DFT-LDA gives a (11-20)-oriented surface of Sc2Pd3Sn2 in R3m, No. 160 (d_slab = 4.5 Å) (remark: doubtful: it includes the strain energy of another functional's geometry) a surface energy of 1.47 J m-2.